Simulation summary

When a neutral Zr vacancy (12-fold site) in Zr4O [Pm-3m] (40-atom cell, O-rich) is calculated with SCAN+rVV10 (remark: doubtful: it includes the strain energy of another functional's geometry), the defect formation energy is 1.43 eV. We ran HSE06 on the (001) surface of HfS2 [Fd-3m] (12.8 Å film) and found that its calculated smallest direct gap is 1.529 eV. When a neutral Zn antisite on the Ti site (ZnTi) (site 1 of 3) in Ru6 Ti5 Zn1 [Immm, #71] (24-atom host supercell, chemical potentials taken from the elemental phases) is calculated with PBEsol, the defect formation energy is 1.62 eV. We ran PET-MAD-S 1.6 (machine-learned potential) on a neutral In-site vacancy (VIn) in B1 In1 Ir3 [Pm-3m, #221] (40-atom host supercell, chemical potentials taken from the elemental phases) and found that its defect formation energy is 3.04 eV.